First-principles data

crystal, symmetry, method, volume [Å3/atom]
ordered In0.5Ga0.5S, "P63mc, no. 186", PBE+D3(BJ), 23.8